Calculated properties

Formula, Case, Method, Remark, Electron barrier with polarization pointing away from the electrode minus that with it pointing toward the electrode [eV]
orthorhombic (Pca2_1) Hf0.5Zr0.5O2(001) ferroelectric capacitor with W(110) electrodes at zero bias, "8 cation planes thick, ordered alloy, bcc W strained to fit the film, abrupt single-domain model, polarization counted from cubic fluorite, with Ti in place of all the outermost cations at its top interface, at the bottom electrode", PBEsol on r2SCAN+rVV10 geometries, the same calculation in r2SCAN+rVV10 missed its lab check; includes any change in the interface's bonding, -0.43